Computed values

compound & symmetry & functional & formation energy from the elements [eV atom⁻¹] \\
\hline
CsTl$_2$InCl$_6$ & R3 & r2SCAN & -1.5 \\
Hf$_3$ZrTi$_2$N$_6$ & P4/mmm & PET-OMat-S (machine-learned potential) & -1.8 \\
CuV$_2$Te$_4$ & C2/m & r2SCAN & -0.4 \\
SrB$_2$C$_2$ & I4/mcm & SG4 & -0.3 \\